naldrettite (Pd2Sb), hole transport / HSE06+SOC / thermopower S with 1e+18 carriers/cm³ at 300 K -3 μV K⁻¹ / thermopower S with 1e+19 carriers/cm³ at 300 K -3 μV K⁻¹
Cd5OS4 [I-4m2], hole transport / HSE06+SOC / thermopower S with 1e+18 carriers/cm³ at 300 K 600 μV K⁻¹ / thermopower S with 1e+19 carriers/cm³ at 300 K 404 μV K⁻¹ / thermopower S with 1e+20 carriers/cm³ at 300 K 219 μV K⁻¹ / thermopower S with 1e+21 carriers/cm³ at 300 K 67 μV K⁻¹
BaSrSn [Pnma], holes / HSE06+SOC / thermopower S with 1e+21 carriers/cm³ at 300 K 8 μV K⁻¹
α-vanadium(V) oxide [Pmmn], hole transport / r²SCAN+SOC / thermopower S with 1e+21 carriers/cm³ at 300 K 132 μV K⁻¹
Li4(OH)3Br [P21/m], hole transport / HSE06+SOC (remark: The holes are so heavy that they may hop rather than move in bands, which the calculation assumes) / thermopower S with 1e+18 carriers/cm³ at 300 K 696 μV K⁻¹ / thermopower S with 1e+19 carriers/cm³ at 300 K 498 μV K⁻¹ / thermopower S with 1e+20 carriers/cm³ at 300 K 305 μV K⁻¹ / thermopower S with 1e+21 carriers/cm³ at 300 K 138 μV K⁻¹
zinc sulphide (ZnS) [P3m1], conduction electrons / HSE06+SOC / thermopower S with 1e+18 carriers/cm³ at 300 K -284 μV K⁻¹ / thermopower S with 1e+19 carriers/cm³ at 300 K -111 μV K⁻¹ / thermopower S with 1e+20 carriers/cm³ at 300 K -30 μV K⁻¹
grumiplucite (Bi2HgS4), conduction electrons / r²SCAN+SOC (remark: The undoped crystal's own electrons and holes change the coefficient by 10 μV/K or more up to 10¹⁸ per cm³ at 900 K, and the second set's often at heavier doping and lower temperature too. Those values hang on the gap, and on giving electrons and holes the same relaxation time. r2SCAN usually makes a gap too narrow. HSE06 gives these bands a gap of 1.35 eV) / thermopower S with 1e+21 carriers/cm³ at 300 K -1 μV K⁻¹
Ca3W2N6 [I4/mmm], conduction electrons / HSE06+SOC / thermopower S with 1e+20 carriers/cm³ at 300 K -2 μV K⁻¹ / thermopower S with 1e+21 carriers/cm³ at 300 K -7 μV K⁻¹
SiAs4Te7 [P-3m1], hole transport / HSE06+SOC / thermopower S with 1e+21 carriers/cm³ at 300 K 6 μV K⁻¹
BaY6Si3B6O24F2 [P3m1], electrons / HSE06+SOC / thermopower S with 1e+21 carriers/cm³ at 300 K -14 μV K⁻¹
Tl3SbS4 [P-1], hole transport / HSE06+SOC / thermopower S with 1e+21 carriers/cm³ at 300 K 47 μV K⁻¹
BaMgSnSb2 [Cmc21], hole transport / HSE06+SOC / thermopower S with 1e+18 carriers/cm³ at 300 K -3 μV K⁻¹ / thermopower S with 1e+19 carriers/cm³ at 300 K -3 μV K⁻¹ / thermopower S with 1e+20 carriers/cm³ at 300 K -1 μV K⁻¹ / thermopower S with 1e+21 carriers/cm³ at 300 K 6 μV K⁻¹
AgRhGeS4 [Imma], hole transport / HSE06+SOC / thermopower S with 1e+18 carriers/cm³ at 300 K 586 μV K⁻¹ / thermopower S with 1e+19 carriers/cm³ at 300 K 390 μV K⁻¹ / thermopower S with 1e+20 carriers/cm³ at 300 K 212 μV K⁻¹ / thermopower S with 1e+21 carriers/cm³ at 300 K 94 μV K⁻¹
CaB2S3O13 [P21/m], conduction electrons / r²SCAN+SOC / thermopower S with 1e+21 carriers/cm³ at 300 K -1 μV K⁻¹
beryllium sulphide (BeS) [P63mc], conduction electrons / r²SCAN+SOC / thermopower S with 1e+18 carriers/cm³ at 300 K -494 μV K⁻¹ / thermopower S with 1e+19 carriers/cm³ at 300 K -298 μV K⁻¹ / thermopower S with 1e+20 carriers/cm³ at 300 K -113 μV K⁻¹ / thermopower S with 1e+21 carriers/cm³ at 300 K -27 μV K⁻¹
KCuO [I4/mmm], hole transport / HSE06+SOC / thermopower S with 1e+18 carriers/cm³ at 300 K 652 μV K⁻¹ / thermopower S with 1e+19 carriers/cm³ at 300 K 455 μV K⁻¹ / thermopower S with 1e+20 carriers/cm³ at 300 K 273 μV K⁻¹ / thermopower S with 1e+21 carriers/cm³ at 300 K 142 μV K⁻¹
TlHg5Cl11 [C2/m], electrons / r²SCAN+SOC / thermopower S with 1e+21 carriers/cm³ at 300 K -22 μV K⁻¹
magnesium orthostannate (Mg2SnO4) [Pbam], conduction electrons / HSE06+SOC / thermopower S with 1e+19 carriers/cm³ at 300 K -167 μV K⁻¹
Sr2Al6O11 [Pnnm], holes / r²SCAN+SOC (remark: The holes are so heavy that they may hop rather than move in bands, which the calculation assumes) / thermopower S with 1e+18 carriers/cm³ at 300 K 697 μV K⁻¹ / thermopower S with 1e+19 carriers/cm³ at 300 K 499 μV K⁻¹ / thermopower S with 1e+20 carriers/cm³ at 300 K 298 μV K⁻¹ / thermopower S with 1e+21 carriers/cm³ at 300 K 77 μV K⁻¹
β-indium monoselenide, hole transport / HSE06+SOC / thermopower S with 1e+21 carriers/cm³ at 300 K 24 μV K⁻¹
HfGa2 [I41/amd], hole transport / r²SCAN+SOC (remark: The undoped crystal's own electrons and holes change the coefficient by 10 μV/K or more up to 10²¹ per cm³ at 300 K, up to 10²¹ at 600 K and up to 10²¹ at 900 K, and the second set's often at heavier doping and lower temperature too. Those values hang on the overlap, and on giving electrons and holes the same relaxation time. HSE06 gives these bands no gap) / thermopower S with 1e+18 carriers/cm³ at 300 K 4 μV K⁻¹ / thermopower S with 1e+19 carriers/cm³ at 300 K 4 μV K⁻¹ / thermopower S with 1e+20 carriers/cm³ at 300 K 4 μV K⁻¹ / thermopower S with 1e+21 carriers/cm³ at 300 K 6 μV K⁻¹
yttrium(III) sulfide (Y2S3) [Pnma], hole transport / r²SCAN+SOC (remark: The undoped crystal's own electrons and holes change the coefficient by 10 μV/K or more up to 10¹⁸ per cm³ at 900 K, and the second set's often at heavier doping and lower temperature too. Those values hang on the gap, and on giving electrons and holes the same relaxation time. r2SCAN usually makes a gap too narrow. HSE06 gives these bands a gap of 1.44 eV) / thermopower S with 1e+21 carriers/cm³ at 300 K 32 μV K⁻¹
BiTa7O19 [P-6c2], hole transport / r²SCAN+SOC / thermopower S with 1e+18 carriers/cm³ at 300 K 688 μV K⁻¹ / thermopower S with 1e+19 carriers/cm³ at 300 K 490 μV K⁻¹ / thermopower S with 1e+20 carriers/cm³ at 300 K 296 μV K⁻¹ / thermopower S with 1e+21 carriers/cm³ at 300 K 110 μV K⁻¹
BaSn2S3 [P21/m], hole transport / HSE06+SOC / thermopower S with 1e+21 carriers/cm³ at 300 K 11 μV K⁻¹
6H-cadmium(II) iodide [P3m1], hole transport / HSE06+SOC / thermopower S with 1e+18 carriers/cm³ at 300 K 523 μV K⁻¹ / thermopower S with 1e+19 carriers/cm³ at 300 K 332 μV K⁻¹ / thermopower S with 1e+20 carriers/cm³ at 300 K 187 μV K⁻¹ / thermopower S with 1e+21 carriers/cm³ at 300 K 78 μV K⁻¹
Sr2InTaO6 [I4/m], electrons / HSE06+SOC / thermopower S with 1e+18 carriers/cm³ at 300 K -500 μV K⁻¹ / thermopower S with 1e+19 carriers/cm³ at 300 K -304 μV K⁻¹ / thermopower S with 1e+20 carriers/cm³ at 300 K -129 μV K⁻¹ / thermopower S with 1e+21 carriers/cm³ at 300 K -45 μV K⁻¹
La2MgSnO6 [R-3], electrons / HSE06+SOC / thermopower S with 1e+18 carriers/cm³ at 300 K -438 μV K⁻¹ / thermopower S with 1e+19 carriers/cm³ at 300 K -245 μV K⁻¹ / thermopower S with 1e+20 carriers/cm³ at 300 K -95 μV K⁻¹ / thermopower S with 1e+21 carriers/cm³ at 300 K -42 μV K⁻¹
Sr6TiO8 [Fm-3m], conduction electrons / HSE06+SOC / thermopower S with 1e+18 carriers/cm³ at 300 K -423 μV K⁻¹ / thermopower S with 1e+19 carriers/cm³ at 300 K -230 μV K⁻¹ / thermopower S with 1e+20 carriers/cm³ at 300 K -85 μV K⁻¹ / thermopower S with 1e+21 carriers/cm³ at 300 K -76 μV K⁻¹
Cu2Al2TeS3 [C2], hole transport / HSE06+SOC / thermopower S with 1e+18 carriers/cm³ at 300 K 558 μV K⁻¹ / thermopower S with 1e+19 carriers/cm³ at 300 K 368 μV K⁻¹ / thermopower S with 1e+20 carriers/cm³ at 300 K 219 μV K⁻¹ / thermopower S with 1e+21 carriers/cm³ at 300 K 110 μV K⁻¹
LaBi3S6 [P21/m], conduction electrons / HSE06+SOC / thermopower S with 1e+21 carriers/cm³ at 300 K -7 μV K⁻¹
Ba3LaScS6 [R-3c], hole transport / r²SCAN+SOC / thermopower S with 1e+21 carriers/cm³ at 300 K 123 μV K⁻¹
Ba3B2N4 [P212121], electrons / r²SCAN+SOC / thermopower S with 1e+21 carriers/cm³ at 300 K -25 μV K⁻¹